Calculated properties

Crystal & Symmetry & Case & Functional & Remark & Energy of substitution [eV] \\
\hline
Ti5Sn3 & P63/mcm & Pb substituting for Sn, 1 in 12 & DFT-LDA & doubtful: it includes the strain energy of another functional's geometry & 0.62 \\
Sn₃SeTe₂ & P-3m1, no. 164 & substitutional Cl on the Se site (Cl(Se)), 1 in every 4 substituted & PET-OMat-S (machine-learned potential) & - & -0.31 \\
potassium titanium tin oxide K₂TiSnO₆ & P4mm, no. 99 & substitutional In on the Sn site (In(Sn)), 1 in every 4 substituted & DFT (r2SCAN) & doubtful & 2.11 \\
intermetallic Mg₂AuAg & P4/mmm, no. 123 & substitutional Cd on the Mg site (Cd(Mg)), 1 in every 16 substituted & BLYP & doubtful: it includes the strain energy of another functional's geometry & 0.70 \\
intermetallic Sr₂Ag₄ZnAl₃ & P-4m2, no. 115 & substitutional Ge on the Al site (Ge(Al)) (4-fold site), 1 in every 12 substituted & DFT (PBEsol) & - & -0.25 \\
intermetallic Co₃Pt₂Ni₃ & P-4m2, no. 115 & substitutional Fe on the Co site (Fe(Co)) (next to 2 Co, 6 Ni and 4 Pt), 1 in every 12 substituted & SevenNet-l3i5 (machine-learned potential) & - & 0.02 \\
γ-TiAl & P4/mmm & Ga substituting for Al, 1 in 16 & DFT (r2SCAN) & - & -0.16 \\
distrontium cuprate & Immm, no. 71 & substitutional Ag on the Sr site (Ag(Sr)), 1 in every 10 substituted & rev-vdW-DF2 & doubtful: it includes the strain energy of another functional's geometry & 5.58 \\
KInBr3 & P-3 & Ga substituting for In (site 2 of 2), 1 in 8 & OFR2 & doubtful: it includes the strain energy of another functional's geometry & 0.18 \\
intermetallic Sc₂IrAl & Fm-3m, no. 225 & substitutional Hf on the Sc site (Hf(Sc)), 1 in every 16 substituted & GAM & doubtful: it includes the strain energy of another functional's geometry & 0.15 \\
intermetallic V₃MnIr₄ & Cmmm, no. 65 & substitutional Ag on the Ir site (Ag(Ir)) (site 2 of 2), 1 in every 16 substituted & DFT (r2SCAN) & doubtful & 1.99 \\
intermetallic YAgAl & P31m, no. 157 & substitutional Mg on the Ag site (Mg(Ag)) (next to 6 Al and 3 Y), 1 in every 9 substituted & hybrid DFT (HSE06) & doubtful: it includes the strain energy of another functional's geometry & 0.78 \\
D022 vanadium trialuminide & - & substitutional Ti on the Al site (Ti(Al)) (site 2 of 2), 1 in every 27 substituted & r²SCAN+SOC & doubtful: it includes the strain energy of another functional's geometry & 0.73 \\
orthorhombic BeSiN2 & Pna21 & V substituting for Si, 1 in 8 & DFT (PBEsol) & - & 2.45 \\
strontium tellurite & P2₁/c, no. 14 & substitutional P on the O site (P(O)) (site 3 of 3), 1 in every 24 substituted & DFT (PBEsol) & - & 5.02 \\
chalcopyrite magnesium germanium phosphide & - & substitutional Mn on the Ge site (Mn(Ge)), 1 in every 8 substituted & r²SCAN+rVV10 & - & 0.77 \\